Calculated properties

the gas-phase oxidative addition Ir(hfac)(CO)2 + N2H4 → Ir(hfac)(NH2)2(CO)2 (hfac: hexafluoroacetylacetonate) was studied in PW6B95-D3(BJ)//ωB97X-D3(BJ) (remark: the same calculation in ωB97M-V missed its lab check on transition metals' reaction enthalpies), where its molar reaction enthalpy Δ_rH at T = 298 K equals -23.0 kJ/mol.
the gas-phase silylation NiCl2 + Si2Cl6 → Ni(SiCl3)Cl + SiCl4 was studied in PW6B95-D3(BJ)//ωB97X-D3(BJ) (remark: not checked against measurements; an atom bridges the metal and another atom in the product), where its molar reaction enthalpy Δ_rH at T = 298 K equals 6.7 kJ/mol.
MoH2(O)Cl2 + H2 → MoH3(O)Cl + HCl (gas-phase protonolysis) was studied in ωB97M-V//ωB97X-D3(BJ) (remark: this method missed its lab check on transition metals' reaction enthalpies), where its molar reaction enthalpy Δ_rH at T = 298 K equals 70.1 kJ/mol, its Gibbs free energy change for the reaction at 100 °C and 1 bar equals 60.6 kJ/mol, its Gibbs free energy change for the reaction at 200 °C and 1 bar equals 58.2 kJ/mol, its Gibbs free energy change for the reaction at 300 °C and 1 bar equals 56.1 kJ/mol and its Gibbs free energy change for the reaction at 400 °C and 1 bar equals 54.1 kJ/mol.
Within PBE0-D3(BJ)//ωB97X-D3(BJ), gas-phase ligand exchange between NiCl2 and GeH4 to form NiHCl and GeH3Cl (remark: not checked against measurements) is found to have a molar reaction enthalpy Δ_rH at T = 298 K of 79.3 kJ/mol.
Within PBE0-D3(BJ)//ωB97X-D3(BJ) (ωB97X-V for some structures), the gas-phase reaction Ru(cymene) + C6H5OH → RuH(OC6H5)(cymene) (second reactant: a molecular model of a phenolic hydroxyl; surface modeled: an oxidised carbon mask, or a resist; cymene: p-cymene) (remark: not checked against measurements; the new group bends back onto the metal, which a surface may not allow) is found to have a molar reaction enthalpy Δ_rH at T = 298 K of -200.0 kJ/mol.
Within PW6B95-D3(BJ)//ωB97X-D3(BJ), the gas-phase protolysis MoHCp2(OH) + H2O → MoCp2(OH)2 + H2 (remark: the same calculation in ωB97M-V missed its lab check on transition metals' reaction enthalpies) is found to have a molar reaction enthalpy Δ_rH at T = 298 K of 15.8 kJ/mol.
the gas-phase ligand exchange Ta((CH3)3CN)(N(CH3)2)3 + SiH(CH3)3 → TaH((CH3)3CN)(N(CH3)2)2 + Si(CH3)3(N(CH3)2) was studied in ωB97M-V//ωB97X-D3(BJ) (remark: not checked against measurements), where its molar reaction enthalpy Δ_rH at T = 298 K equals 30.9 kJ/mol, its Gibbs free energy change for the reaction at 100 °C and 1 bar equals 19.0 kJ/mol, its Gibbs free energy change for the reaction at 200 °C and 1 bar equals 15.7 kJ/mol, its Gibbs free energy change for the reaction at 300 °C and 1 bar equals 12.4 kJ/mol and its Gibbs free energy change for the reaction at 400 °C and 1 bar equals 9.1 kJ/mol.
the gas-phase reaction between Ga(CH3)3 and GeH2 yielding the insertion product Ga(GeH2CH3)(CH3)2 was studied in PBE0-D3(BJ)//ωB97X-D3(BJ), where its molar reaction enthalpy Δ_rH at T = 298 K equals -199.1 kJ/mol.
gas-phase ligand exchange between ZrCl4 and GeH4 to form ZrHCl3 and GeH3Cl was studied in r2SCAN-D4//ωB97X-D3(BJ) (remark: not checked against measurements), where its molar reaction enthalpy Δ_rH at T = 298 K equals 141.7 kJ/mol.
Within CCSD(T)//ωB97X-D3(BJ), the gas-phase silylation ScCl3 + Si2Cl6 → Sc(SiCl3)Cl2 + SiCl4 (remark: not checked against measurements; an atom bridges the metal and another atom in the product) is found to have a molar reaction enthalpy Δ_rH at T = 298 K of 55.9 kJ/mol.
Within PBE0-D3(BJ)//ωB97X-D3(BJ), the reaction VOCl3(g) + SiHCl3(g) → VO(SiCl3)Cl2(g) + HCl(g) (remark: not checked against measurements; a species has a lower, rearranged form) is found to have a molar reaction enthalpy Δ_rH at T = 298 K of 100.8 kJ/mol.
Within PBE0-D3(BJ)//ωB97X-D3(BJ), the gas-phase ligand exchange Cu(hfac)(cod) + BH3 → CuH(cod) + BH2OC(CF3)(CHC(CF3)(O)) (cod: 1,5-cyclooctadiene, hfac: hexafluoroacetylacetonate) (remark: not checked against measurements) is found to have a molar reaction enthalpy Δ_rH at T = 298 K of 24.9 kJ/mol.
gas-phase ligand exchange between WH2(O)F2 and SiH4 to form WH3(O)F and SiH3F was studied in PBE0-D3(BJ)//ωB97X-D3(BJ) (remark: not checked against measurements), where its molar reaction enthalpy Δ_rH at T = 298 K equals -29.7 kJ/mol.
Within ωB97M-V//ωB97X-D3(BJ), the gas-phase insertion IrH(PF3)4 + SiH2 → Ir(SiH3)(PF3)4 (remark: this method missed its lab check on transition metals' reaction enthalpies) is found to have a molar reaction enthalpy Δ_rH at T = 298 K of -260.4 kJ/mol, a Gibbs free energy change for the reaction at 100 °C and 1 bar of -191.6 kJ/mol, a Gibbs free energy change for the reaction at 200 °C and 1 bar of -173.2 kJ/mol, a Gibbs free energy change for the reaction at 300 °C and 1 bar of -154.8 kJ/mol and a Gibbs free energy change for the reaction at 400 °C and 1 bar of -136.6 kJ/mol.
the gas-phase reaction Ru(dmpd)2 + Si(NH2)4 → Ru(dmpd)(NH2) + Si(NH2)3(CH(C(CH2)(CH3))2) (second reactant: a molecular model of an amino group; surface modeled: silicon nitride; dmpd: 2,4-dimethylpentadienyl) was studied in r2SCAN-D4//ωB97X-D3(BJ) (remark: not checked against measurements), where its molar reaction enthalpy Δ_rH at T = 298 K equals 246.9 kJ/mol.
the gas-phase reaction Mo(MeCp)(CO)(NO) + Si(OH)(CH3)(OSiH3)2 → MoH(OSi(CH3)(OSiH3)2)(MeCp)(CO)(NO) (second reactant: a molecular model of a silanol beside a methyl; surface modeled: a low-k organosilicate) was studied in PW6B95-D3(BJ)//ωB97X-D3(BJ) (remark: not checked against measurements; the path may end in a higher isomer of the product), where its molar reaction enthalpy Δ_rH at T = 298 K equals -125.6 kJ/mol.
Within r2SCAN-D4//ωB97X-D3(BJ), the ligand-exchange reaction Co(tmeda)Cl2(g) + SiH(CH3)3(g) → CoH(tmeda)Cl(g) + SiCl(CH3)3(g) (tmeda: tetramethylethylenediamine) (remark: not checked against measurements) is found to have a molar reaction enthalpy Δ_rH at T = 298 K of 63.6 kJ/mol.
the gas-phase protolysis SnCl2F2 + HF → SnClF3 + HCl was studied in r2SCAN-D4//ωB97X-D3(BJ), where its molar reaction enthalpy Δ_rH at T = 298 K equals 30.6 kJ/mol.
gas-phase ligand exchange between PtCl2(CO)2 and GeH4 to form PtHCl(CO)2 and GeH3Cl was studied in ωB97M-V//ωB97X-D3(BJ) (remark: not checked against measurements), where its molar reaction enthalpy Δ_rH at T = 298 K equals -47.3 kJ/mol, its Gibbs free energy change for the reaction at 100 °C and 1 bar equals -58.0 kJ/mol, its Gibbs free energy change for the reaction at 200 °C and 1 bar equals -61.0 kJ/mol, its Gibbs free energy change for the reaction at 300 °C and 1 bar equals -64.0 kJ/mol and its Gibbs free energy change for the reaction at 400 °C and 1 bar equals -67.0 kJ/mol.
the gas-phase ligand exchange Rh(C2H4)2(acac) + GeH4 → RhH(C2H4)2 + GeH3OC(CH3)(CHC(CH3)(O)) (acac: acetylacetonate) was studied in r2SCAN-D4//ωB97X-D3(BJ) (remark: not checked against measurements), where its molar reaction enthalpy Δ_rH at T = 298 K equals 162.0 kJ/mol.
Within ωB97M-V//ωB97X-D3(BJ), the gas-phase ligand exchange Co(CH2CHCH2)(CO)3 + AlH(CH3)2 → CoH(CO)3 + Al(CH2CHCH2)(CH3)2 (remark: not checked against measurements) is found to have a molar reaction enthalpy Δ_rH at T = 298 K of 48.0 kJ/mol, a Gibbs free energy change for the reaction at 100 °C and 1 bar of 39.9 kJ/mol, a Gibbs free energy change for the reaction at 200 °C and 1 bar of 37.1 kJ/mol, a Gibbs free energy change for the reaction at 300 °C and 1 bar of 34.2 kJ/mol and a Gibbs free energy change for the reaction at 400 °C and 1 bar of 31.1 kJ/mol.
the gas-phase protolysis Ni(CH2CHCH2)2 + HBr → Ni(CH2CHCH2)Br + CH3CHCH2 was studied in CCSD(T)//ωB97X-D3(BJ) (remark: the same calculation in ωB97M-V missed its lab check on transition metals' reaction enthalpies; a large T1 diagnostic), where its molar reaction enthalpy Δ_rH at T = 298 K equals -37.7 kJ/mol.
Within PBE0-D3(BJ)//ωB97X-D3(BJ), W(CH3O)Cl5 + CH3OH → W(CH3O)2Cl4 + HCl (gas-phase protonolysis) (remark: the same calculation in ωB97M-V missed its lab check on transition metals' reaction enthalpies) is found to have a molar reaction enthalpy Δ_rH at T = 298 K of -54.5 kJ/mol.
the abstraction reaction Hf(CH3O)4 + Br → Hf(CH3O)3(HCHO) + HBr in the gas phase was studied in PW6B95-D3(BJ)//ωB97X-D3(BJ) (remark: the same calculation in ωB97M-V missed its lab check on transition metals' reaction enthalpies), where its molar reaction enthalpy Δ_rH at T = 298 K equals 25.9 kJ/mol.
Within ωB97M-V//ωB97X-D3(BJ), gas-phase ligand exchange between Al(CH3)2Cl and BCl3 to form Al(CH3)Cl2 and BCl2CH3 (remark: not checked against measurements) is found to have a molar reaction enthalpy Δ_rH at T = 298 K of -96.4 kJ/mol, a Gibbs free energy change for the reaction at 100 °C and 1 bar of -98.6 kJ/mol, a Gibbs free energy change for the reaction at 200 °C and 1 bar of -99.1 kJ/mol, a Gibbs free energy change for the reaction at 300 °C and 1 bar of -99.4 kJ/mol and a Gibbs free energy change for the reaction at 400 °C and 1 bar of -99.8 kJ/mol.
the gas-phase protolysis WHCl4 + H2 → WH2Cl3 + HCl was studied in PBE0-D3(BJ)//ωB97X-D3(BJ) (remark: the same calculation in ωB97M-V missed its lab check on transition metals' reaction enthalpies; a structure keeps a stray imaginary mode; strong spin-orbit coupling is left out), where its molar reaction enthalpy Δ_rH at T = 298 K equals 64.9 kJ/mol.
gas-phase ligand exchange between Nb(CH3)3Cl2 and BH3 to form NbH(CH3)2Cl2 and BH2CH3 was studied in r2SCAN-D4//ωB97X-D3(BJ) (remark: not checked against measurements), where its molar reaction enthalpy Δ_rH at T = 298 K equals -25.5 kJ/mol.
Within PBE0-D3(BJ)//ωB97X-D3(BJ), the gas-phase abstraction Sc(Me-amd)Cp2 + OH → Sc(CH3NC(CH3)NCH2)Cp2 + H2O (Me-amd: N,N'-dimethylacetamidinate) (remark: the same calculation in ωB97M-V missed its lab check on transition metals' reaction enthalpies) is found to have a molar reaction enthalpy Δ_rH at T = 298 K of -137.4 kJ/mol.
the gas-phase reaction Ru(cyclo[CHCHCHCHN])(EtCp) + Si(NH2)4 → Ru(cyclo[CHCHCHCHN])(NH2) + Si(NH2)3(cyclo[C(CH2CH3)CHCHCHCH]) (second reactant: a molecular model of an amino group; surface modeled: silicon nitride) was studied in ωB97M-V//ωB97X-D3(BJ) (remark: not checked against measurements), where its molar reaction enthalpy Δ_rH at T = 298 K equals 360.0 kJ/mol, its Gibbs free energy change for the reaction at 100 °C and 1 bar equals 343.8 kJ/mol, its Gibbs free energy change for the reaction at 200 °C and 1 bar equals 339.8 kJ/mol, its Gibbs free energy change for the reaction at 300 °C and 1 bar equals 335.9 kJ/mol and its Gibbs free energy change for the reaction at 400 °C and 1 bar equals 332.0 kJ/mol.
the gas-phase ligand exchange MgCp2 + AlH3 → MgHCp + AlH2Cp was studied in PBE0-D3(BJ)//ωB97X-D3(BJ) (remark: not checked against measurements), where its molar reaction enthalpy Δ_rH at T = 298 K equals 50.7 kJ/mol.
Within ωB97M-V//ωB97X-D3(BJ), the gas-phase protolysis TaH2Br3 + H2 → TaH3Br2 + HBr (remark: this method missed its lab check on transition metals' reaction enthalpies) is found to have a molar reaction enthalpy Δ_rH at T = 298 K of 134.2 kJ/mol, a Gibbs free energy change for the reaction at 100 °C and 1 bar of 119.6 kJ/mol, a Gibbs free energy change for the reaction at 200 °C and 1 bar of 115.4 kJ/mol, a Gibbs free energy change for the reaction at 300 °C and 1 bar of 111.2 kJ/mol and a Gibbs free energy change for the reaction at 400 °C and 1 bar of 107.1 kJ/mol.
the gas-phase oxidative addition of Si2H6 to Cu(acac) to form Cu(SiH3)2(acac) (acac: acetylacetonate) was studied in r2SCAN-D4//ωB97X-D3(BJ) (remark: the same calculation in ωB97M-V missed its lab check on transition metals' reaction enthalpies; the bond is only partly broken in the product), where its molar reaction enthalpy Δ_rH at T = 298 K equals -127.8 kJ/mol.